RPBE ΔSCF on r2SCAN+rVV10 geometries run on uncovered (111) face of copper, surface Cu atom (bonded to 9 Cu, and to N of the adsorbate; 0.1 Å above the adsorbate-free surface's top heavy atom; one of 3 alike) beside adsorbed atomic N, coverage = 1.14/nm2 finished: Cu 2p3/2 binding energy (referenced to the Fermi level, calibrated to one measured line) = 932.79 eV, E_B(Cu 2p3/2) − E_B(substrate Cu 2p3/2) = -0.02 eV